Computed values

Calculations on Ba2Pt [P42/mnm] with r²SCAN yield a ΔH_f of -0.72 eV per atom.
With r2SCAN+rVV10, we obtain for Ag4Mg13In2GeTe20 [I-4] a ΔH_f of -0.70 eV per atom.
Calculations on VMg3S4 [R-3m] with r2SCAN+rVV10 yield a ΔH_f of -1.57 eV per atom.
With r2SCAN+rVV10, we obtain for In3Sc8Ba3S16 [R-3m] a ΔH_f of -1.95 eV per atom.
Calculations on SnNiF8 [P-1] with r2SCAN+rVV10 yield a ΔH_f of -2.12 eV per atom.
Calculations on TiMg6O8 [C2/m] with HSE yield a ΔH_f of -2.87 eV per atom.
Calculations on ZnCu2GeO4 [I-42d] with HSE yield a ΔH_f of -1.18 eV per atom.
Calculations on Ir7Ta [Fm-3m] with r²SCAN yield a ΔH_f of -0.33 eV per atom.
Calculations on Hf2NiGe2PS [P4/nmm] with r²SCAN yield a ΔH_f of -0.97 eV per atom.
Calculations on In3Y2GdO9 [P63cm] with r²SCAN yield a ΔH_f of -2.83 eV per atom.
With r²SCAN, we obtain for Pd3Pt3BeTe2 [P-62m] a ΔH_f of -0.31 eV per atom.
With r²SCAN, we obtain for Zr2ON2 [Fddd] a ΔH_f of -2.22 eV per atom.
Calculations on La2OTe2 [Ibam] with r²SCAN yield a ΔH_f of -2.55 eV per atom.
With r2SCAN+rVV10, we obtain for Cd12Hg5GeSe6S12 [Cm] a ΔH_f of -0.56 eV per atom.
Calculations on TaSc4Ge3 [I4/mcm] with GGA-PBEsol yield a ΔH_f of -0.79 eV per atom.
With HSE, we obtain for Ta4Cu2O11 [C2/c] a ΔH_f of -2.49 eV per atom.